{"formula": "the reaction Ni(CH2CHCH2)(Cp)* → Ni(cyclo[CCHCHCHCH])(CH2CHCH2)* + H* on Ni-terminated δ-Ni2Si(100) (axes b < a < c) precovered with 1.9 CH2CHCH2 per nm²", "case": "1.05 nm² cell", "xc": "harmonic transition-state theory on r²SCAN+rVV10//rev-vdW-DF2", "remark": "the same calculation in rev-vdW-DF2 missed its lab check on clean surfaces' barriers; the layer rearranges into a higher form than its reference, and a lower one may exist; an adsorbate's ring lies on the surface, and has nearly left its metal; the barrier may be too high, as the path starts above the reactants' lowest state; may be too fast, as any rise to the separated fragments isn't counted", "log10 of the forward rate constant in s⁻¹ (200 °C)": 1.7, "log10 of the forward rate constant in s⁻¹ (300 °C)": 3.8, "log10 of the forward rate constant in s⁻¹ (400 °C)": 5.3}
{"formula": "reaction O3* → O2* + O* on Ir(111) precovered with 1.9 hfac per nm²", "case": "1.61 nm² cell, hfac: hexafluoroacetylacetonate", "xc": "harmonic transition-state theory on rev-vdW-DF2", "remark": "this method missed its lab check on clean surfaces' barriers; the layer rearranges into a higher form than its reference, and a lower one may exist; an adsorbed state may be short-lived; it may split as it lands; no saddle, as the path falls straight to the products", "log10 of the forward rate constant in s⁻¹ (200 °C)": 12.2, "log10 of the forward rate constant in s⁻¹ (300 °C)": 12.1, "log10 of the forward rate constant in s⁻¹ (400 °C)": 12.1}